DFT results

InGa<sub>5</sub>P<sub>3</sub>SbAs<sub>2</sub> (Pm)
functional: PBE+SOC
electron effective mass: 0.06 m0

niccolite (nickel arsenide), (11-20) face, 3.6 Å thick layer
functional: DFT-PBE
nearest-neighbor distance averaged over all atoms: 2.330 angstrom
film thickness t from the outermost nuclear positions: 2.315 angstrom
min. internuclear distance: 2.330 angstrom

Ta<sub>2</sub>ZrN<sub>3</sub>(10-10) (P-62m), 4.6 Å thick layer
functional: DFT-PBE
electron work function: 4.76 eV

rutile-type silica, Ag<sub>Si</sub> defect, 1/8 substitution
functional: DFT-PBE
remark: doubtful
net spin magnetization integrated over the cell: 0.000 μ_B
maximum atom-resolved spin moment: 0.000 μ_B

LiSc(100) (P4/nmm), 6.4 Å thick layer
functional: MACE-MPA-0 (machine-learned potential)
surface energy: 0.79 J/m²

PtSeTe (P-3m1), Nb<sub>Pt</sub> defect (next to 6 Te), 1/8 substitution
functional: DFT (LDA)
remark: doubtful: it includes the strain energy of another functional's geometry
substitution energy: 1.33 eV

WGeSi (I4mm), Ga<sub>Ge</sub> defect, 1/9 substitution
functional: DFT-PBEsol
lattice constant a: 3.254 angstrom
unit-cell parameter c: 8.036 angstrom
average distance from the impurity site to the 10 nearest atoms: 2.675 angstrom
volume change per atom: 0.063 %

Cr<sub>2</sub>AsSb(100) (Pmn2<sub>1</sub>), 3.6 Å thick layer
functional: DFT-PBEsol
electronic density of states near the Fermi level (within about 0.2 eV): 0.535 states/eV per atom
degree of spin polarisation around E<sub>F</sub>: 15.68 %
maximum atom-resolved spin moment: 2.743 μ_B

gold (Au) (I4/mmm), (100) face, 5.1 Å thick layer
functional: MACE-MPA-0 (machine-learned potential)
surface energy: 0.97 J/m²
experiment: Au (fcc, Fm-3m): mean surface energy 1.4 J/m² (solid surface tension)

SrCaPBr(110) (P4/mmm), 12.3 Å thick layer
functional: SevenNet-l3i5 (machine-learned potential)
surface energy: 0.28 J/m²

Cd2Zn3S4Se (R3m), (11-20) surface, 5.9 Å film
functional: DFT (LDA)
E<sub>vac</sub> − E<sub>CBM</sub>: 4.08 eV

PbSnSSe (P3m1), (11-20) surface, 8.2 Å film
functional: DFT-r2SCAN
computed direct band gap: 1.323 eV

Mg<sub>3</sub>Zn<sub>2</sub>CdO<sub>6</sub>(10-10) (P31m), 14.9 Å thick layer
functional: SevenNet-0 (machine-learned potential)
surface energy: 1.07 J/m²

Co<sub>2</sub>GeSi(001) (P2<sub>1</sub>), 4.5 Å thick layer
functional: DFT-PBEsol
electron work function: 4.69 eV

MgZnO<sub>2</sub> (P3m1), Ag<sub>Mg</sub> defect (site 3 of 3), doped with 16.7% silver
functional: DFT-PBE
lattice constant a: 3.300 angstrom
unit-cell parameter c: 16.00 angstrom
average distance from the impurity site to the 4 nearest atoms: 2.214 angstrom
volume change per atom: 2.372 %

LaPd<sub>2</sub>Al<sub>2</sub>(100) (P4/nmm), 4.4 Å thick layer
functional: DFT-PBE
remark: doubtful: it includes the strain energy of another functional's geometry
surface energy: 1.18 J/m²

As2SeS2, sheet
functional: DFT-PBE
formation enthalpy: -0.12 eV atom⁻¹

CuAl<sub>3</sub>(010) (C2/m), 5.6 Å thick layer
functional: DFT-PBEsol
remark: doubtful: the k-mesh, or the interpolation on it, may be too coarse
electronic density of states near the Fermi level (within about 0.2 eV): 0.398 states/eV per atom

silicon carbide (SiC) (P3m1), V<sub>C</sub><sup>×</sup> defect (site 2 of 3), 24-atom supercell
functional: DFT-PBE
displacement d<sub>max</sub> of the most displaced host atom: 0.256 angstrom

SnGe<sub>2</sub>O<sub>6</sub> (C2)
functional: rSCAN
computed electronic band gap: 3.03 eV

SnBeS<sub>2</sub> (Cm), 2D sheet, N = 3 layers
functional: HSE06@PBE
remark: doubtful
IP: 6.41 eV

ZrGeSi<sub>4</sub>N<sub>8</sub> (Pm)
functional: DFT-PBEsol
crystal density: 3.894 g/cm³
nearest-neighbor distance averaged over all atoms: 1.771 angstrom
lattice constant a: 7.866 angstrom
unit cell dimension b: 3.020 angstrom
unit-cell parameter c: 7.918 angstrom
interaxial angle β in the conventional cell: 118.3 °

Mg<sub>2</sub>SnSiN<sub>4</sub> (Ama2), Si<sub>Sn</sub><sup>×</sup> defect, 32-atom supercell, referenced to the pure elements
functional: DFT-PBEsol
formation energy E<sub>f</sub>: -2.49 eV

titanium orthosilicate (TiSiO<sub>4</sub>) (P2)
functional: DFT-PBEsol
remark: doubtful
harmonic mean of the directional hole effective masses: 2.215 m0

HfPtSSe3 (Pm)
functional: r2SCAN+rVV10
remark: doubtful: the gap is so narrow that the bands may be crossed or inverted
computed direct band gap: 0.678 eV

Nb<sub>6</sub>Si<sub>2</sub>CN<sub>3</sub> (Amm2)
functional: DFT-r2SCAN
average distance from Si to its 6 nearest neighbors: 2.508 angstrom

Zn3STe2 (Cm)
functional: DFT-PBE
harmonic mean of the directional hole effective masses: 0.207 m0

TiNbSi<sub>4</sub> (F222)
functional: PET-OMat-S (machine-learned potential)
softest optical mode frequency at q = 0 (negative if unstable): 192.2 1/cm

HfZrTi<sub>2</sub>O<sub>8</sub> (C222)
functional: DFT-PBE
average distance from Zr to its 6 nearest neighbors: 2.089 angstrom

Ti<sub>2</sub>NbN<sub>3</sub> (I4/mmm), Bi<sub>Nb</sub> defect, 1/5 substitution
functional: TPSS
remark: doubtful: it includes the strain energy of another functional's geometry
substitution energy: 7.27 eV

IrPdGe2 (Pmc21), (010) surface, 18.6 Å film
functional: DFT-PBEsol
electronic density of states near the Fermi level (within about 0.2 eV): 0.216 states/eV per atom

Ge<sub>2</sub>Si (P3m1), V<sub>Ge</sub><sup>×</sup> defect (site 7 of 8), 48-atom supercell
functional: DFT (LDA)
remark: doubtful
net spin magnetization integrated over the cell: 0.002 μ_B